DFT results

We ran mBJ on Mg2ZnO3 (I4/mmm) and found that its electron effective mass is 0.39 m_0. When InAl3PSb3 (R3m, no. 160) is calculated with DFT-LDA, the mean atomic volume is 27.7 Å³ per atom. When Pb5ZnSe6 (C2/m, no. 12) (under uniaxial strain of +3% in the [001] direction) is calculated with vdW-DF2, the electron effective mass is 0.19 m_0. We ran MS2 on Fe2Rh3Ge (P-3m1, no. 164) (lattice fixed to that of Fe2Co3Ge) and found that its magnetic moment per atom is 1.25 Bohr magnetons per atom. When PtPd3Fe4 (I4/mmm, no. 139) (spin-unpolarized) is calculated with AM05, the electronic density of states near the Fermi level (within about 0.4 eV) is 2.124 states/eV per atom. We ran GGA-PBEsol on AgVS2 (R3m, no. 160) (lattice fixed to that of NaVS2) and found that its nearest-neighbor distance averaged over all atoms is 2.522 Å and its mean distance d_avg of the 6 nearest atoms from the Ag site is 2.807 Å. We ran HSEsol on LaAsO4 (I41/amd, no. 141) ((001)-plane biaxial strain: -3%, cell clamped out of plane) and found that its calculated smallest valence-to-conduction band gap at the same k-point is 6.289 eV. When CO2 (P42/mnm) is calculated with RPA@r2SCAN, the heat of formation is -1.38 eV atom⁻¹. We ran GGA-PBEsol on Al6As5Sb (P3m1, no. 156) and found that its calculated band gap is 0.48 eV. We ran EAM (force field) on Au2Ag3 (P2/m, no. 10) and found that its bulk modulus K is 123 GPa. We ran GGA-PBEsol on CuPN2 (I-42d, no. 122) (under uniaxial strain of -0.8% in the [001] direction) and found that its energy at which optical absorption first reaches 10 per micrometre is 3.079 eV, its reflectivity R(λ = 589 nm) is 23.14 %, its 589 nm refractive index is 2.853, its imaginary refractive index (589 nm) is 0.015, its 193 nm refractive index is 2.255 and its imaginary refractive index (193 nm) is 0.874. We ran rev-vdW-DF2 on Zr2TiPtS8 (P2/m, no. 10) (under uniaxial strain of +3.6% in the [010] direction) and found that its mean atomic volume is 21.0 Å³ per atom.